trigonal InGa2P2As [P3m1], N_P (next to 4 Ga), 1 in 8 by PBE+D4 -> substitution energy E_sub 1.4 eV
Al2InGa3Sb6 [P31m], (10-10) surface, 6.6 Å film by PET-OMAD-S (machine-learned potential) -> surface energy 0.5 J/m2
corundum-type In2O3(0001) surface, 4.9 Å film by HSE06@PBE -> calculated minimum direct band gap 2.596 eV [observed: bulk In2O3 (Ia-3): band gap = 2.7 eV]
rhombohedral Ti2CN(10-10) surface [R-3m], 5.2 Å film by DFT-PBE -> DOS near EF (about ±0.2 eV) 0.641 states/eV per atom
orthorhombic In6P5As [C222], Zn_In (next to 1 As and 3 P), 1 in 12 by DFT-r2SCAN -> substitution energy E_sub 0.8 eV
InGaPAs [Cm], Hf substituting for In (next to 3 As and 1 P), 25% Hf by DFT-PBEsol -> lattice parameter along the a axis 13.42 Å, unit cell dimension b 4.061 Å, c-axis lattice parameter 7.114 Å, ⟨dNN⟩ (dopant site, 4-fold coordination) 2.552 Å, change in average atomic volume 0.112 %
orthorhombic CdZn3Se4 [Pmm2], I_Se (next to 4 Zn), under +1.2% of biaxial strain in the (100) plane ({110} on the underlying cubic axes), 1 in 16 by DFT-PBE (remark: doubtful) -> substitution energy E_sub 1.3 eV
2H-ScCuO2(11-20) surface, 8.1 Å film by r²SCAN+D3(BJ) -> conduction band minimum below the vacuum level 1.7 eV
orthorhombic HfTiSi4(010) surface [Amm2], 3.6 Å film by DFT-PBEsol -> workfunction 4.5 eV
rhombohedral K2ClBr(11-20) surface [R-3m], 9.0 Å film by HSE06@PBE -> conduction band minimum below the vacuum level 1.4 eV
2H-ZnS(11-20) surface, 9.5 Å film by HSE06@PBE -> calculated band gap Eg 3.9 eV [observed: bulk ZnS (2H, P63mc): band gap = 3.91 eV (2 K, gap at Gamma)]
monoclinic ZrVSe4 [Pc], Vac_Se[0] (site 4 of 4), 24-atom cell by DFT-PBEsol -> average outward relaxation of the first-neighbor shell around the defect 0.200 Å, maximum change in position of a host atom 0.292 Å